With HSE06 hybrid DFT, we obtain for the hydrogen-magnesium pair (H_{i}–Mg_{B}) in h-BN (at the measured lattice, charge -1, spin 1/2, about Cs symmetry, nucleus: B with 3 N at 1.48 to 1.51 Å, with the most spin) (remark: this charge is never the stable one) a quadrupole coupling eQVzz/h of ¹¹B of 0.97 MHz, a field-gradient asymmetry η of 0.69, a net spin on the atom (in its Voronoi cell) of 0.405 electrons, a net s spin on the atom (in its PAW sphere) of 0.023 electrons and a net p spin on the atom (in its PAW sphere) of 0.184 electrons.